Computed values

Al2SbAs in P-4m2, no. 115, substitutional zinc impurity at the aluminum site (ZnAl), ordered alloy by DD-RSH-CAM => Zn–As nearest-neighbour bond length for charge 0 2.48 angstrom, off-center distance of the Zn dopant, charge state 0 0.12 angstrom, Zn–As nearest-neighbour bond length for charge -1 2.51 angstrom, off-center distance of the Zn dopant, charge state -1 0.03 angstrom